Ba₃Ti₂O₇ (space group No. 139) was studied in DFT-PBEsol (remark: doubtful: two programs disagree under PBEsol), where its harmonic average of the effective mass of holes over crystal directions equals 1.220 mₑ. TaW₃Nb₂ (space group No. 35) (on the lattice of TaW3Mo2) was studied in LDA (VWN), where its density of states within about 0.2 eV of the Fermi energy equals 0.632 states/eV per atom. Within DFT (r2SCAN), HfTaPt₁₀ (space group No. 12) (-2% biaxial strain in the (001) plane) (remark: without LO-TO splitting) is found to have an ω_max(Γ) of 192 cm⁻¹. TaMo6 (space group R-3m) (-1% biaxial strain in the (0001) plane) was studied in EAM (force field), where its V/N equals 15.7 Å³ per atom. LaTe2 (space group C2/m) (+1.5% uniaxial strain along [100]) was studied in hybrid DFT (HSE06), where its computed lowest direct bandgap equals 1.535 eV. LaCu₂B₂C (space group No. 139) was studied in DFT-PBEsol, where its lowest Γ-point phonon frequency excluding acoustic modes (imaginary reported as negative) equals 136.6 cm⁻¹. PbNb₂O₆ (space group No. 12) was studied in hybrid DFT (HSE06), where its formation energy equals -2.44 eV atom⁻¹. KS (space group No. 187) was studied in DFT-PBEsol, where its lowest Γ-point phonon frequency excluding acoustic modes (imaginary reported as negative) equals 105.2 cm⁻¹, its mean phonon thermal conductivity κph at a temperature of 300 K equals 1.098 W/m·K, its phonon thermal conductivity perpendicular to the c-axis at 300 K equals 1.238 W/m·K and its directionally averaged lattice thermal conductivity at 300 K without isotope scattering equals 1.100 W/m·K. ScZrRuCu (space group No. 44) was studied in PET-OMat-S (machine-learned potential), where its V/N equals 17.2 Å³ per atom. Al₂ScZn (space group No. 216) was studied in HISS+SOC, where its density of states within about 0.2 eV of the Fermi energy equals 0.548 states/eV per atom. Ag₂Ga₂S₃Se (space group No. 5) was studied in DFT-PBEsol, where its lowest Γ-point phonon frequency excluding acoustic modes (imaginary reported as negative) equals 25.73 cm⁻¹. Within DFT (r2SCAN), La2Pd2Ge (space group Immm) is found to have an electrical resistivity at 300 K of 48.6 μΩ·cm. Within DFT-PBEsol, TiRh₂ (space group No. 10) is found to have a density of states within about 0.4 eV of the Fermi energy of 0.692 states/eV per atom. Within DFT-PBEsol, ordered Nb₀.₅Ta₁.₅Ru (space group No. 38) (remark: doubtful: the cell and its end members may not have kept one structure) is found to have a formation energy referenced to the Cmmm phases of NbTa₅ and NbRu₅ of -249.0 meV atom⁻¹. Within DFT (r2SCAN), AgY₄Ga₃ (space group No. 123) is found to have an electrical resistivity at 300 K of 44.5 μΩ·cm. Within hybrid DFT (HSE06), Ti2Au (space group I4/mcm) is found to have a density of states within about 0.2 eV of the Fermi energy of 0.971 states/eV per atom.